DFT results

The recoil ejection of Mo from the surface of initially bare Mo(100), then modified (added S: 1.3 per nm²) (kick along the outward normal to the Mo atom, which has 9 Mo-Mo and 1 Mo-S bonds to the surface and lies 1.42 Å below the highest atom, 0.79 nm² cell at 0 K, one trajectory after a recoil of 7.485 eV) was studied in r2SCAN molecular dynamics, where its restoring force F acting on the recoiling Mo atom at 160.99 fs equals 0.64 eV/Å and its restoring force F acting on the recoiling Mo atom at 207.7 fs equals 0.38 eV/Å.

Si at the B position (Si(B)) in h-boron nitride (No. 194) (N↑ − N↓ equivalent to 0 μB at q = +1 and 1 μB at q = 0) was studied in DFT-HSE06 (remark: one vibration describes it poorly; from an extrapolated curve; such values missed their lab check), where its Huang–Rhys factor S for relaxation in charge state 0 from the geometry of charge state +1 equals 84.

A freestanding 1.7 nm thick membrane with (010) surface orientation, made of hafnium disilicide (HfSi2) (No. 63) ([100] transport at 300 K, 11 atomic layers, two Si-terminated surfaces with an as-cut outer Si–Hf interlayer distance of 2.10 Å) was studied in DFT-r2SCAN (remark: not checked against measurements), where its G_ball/W (ΔEF = -0.2 eV) equals 12.9 G₀/nm, its G_ball/W (ΔEF = -0.1 eV) equals 12.4 G₀/nm, its G_ball/W (ΔEF = +0.1 eV) equals 11.6 G₀/nm and its G_ball/W (ΔEF = +0.2 eV) equals 11.2 G₀/nm.

Within ωB97M-V with measured sublimation enthalpies, the reaction Co(Me-amd)2(g) + 4 HCOOH(g) → Co(s) + 4 HCN(g) + 8 CO(g) + 11 H2(g) (Me-amd: N,N'-dimethylacetamidinate) (remark: this method missed its lab check) is found to have a ΔH(298 K) of reaction of 11.32 eV.

A substitutional Al dopant neighboring a substitutional N dopant (Al(Ge)–N(Ge)) in diamond-cubic germanium (at the measured lattice, charge 0, C3v symmetry, atom: the defect's N, with 1 Al and 3 Ge as neighbours) was studied in DFT-r2SCAN, where its single-atom spring constant k_max along the stiffest direction with all other atoms clamped equals 11.1 eV/Å², its self-force constant along the middle principal axis with the rest of the lattice frozen equals 7.02 eV/Å² and its on-site force constant along the softest direction (all other atoms fixed) equals 6.96 eV/Å².

tetragonal (P42/nmc) Hf0.5Zr0.5O2 with Y on 3.12% of the cation sites and P on 3.12% of the cation sites (stress-free, one quasi-random Hf15Zr15YPO64 cell) was studied in DFT-HSE06 (remark: not checked against measurements), where its computed band gap (counting any defect levels) equals 5.9 eV.

An O atom (bonded to 3 Ga; 3.05 Å from the defect) at an O vacancy with one H 2.6 Å away (charge -1; as H on metal; the missing O was bonded to 4 Ga; the metals nearest to the vacant site are Ga at 1.5 Å, Ga at 1.8 Å, Ga at 2.3 Å, Ga at 2.3 Å and Ga at 3.3 Å) in a-Ga2O3 was studied in HSE06 on r2SCAN geometries (remark: such values missed their lab check; a learned potential made the glass; metals trap two of the electrons), where its NQCC C_Q for ¹⁷O equals 5.17 MHz.

An ordered monolayer of the thiol C10H5F17S (R-SH → RS* + ½ H2, R = 1H,1H,2H,2H-perfluorodecyl) on unmodified niobium (110) was studied in optB88-vdW on rev-vdW-DF2 geometries (remark: this kind of calculation missed its lab check), where its surface coverage that minimizes the energy per molecule (out of 2.61, 3.26 and 3.72) equals 3.26 molecules/nm².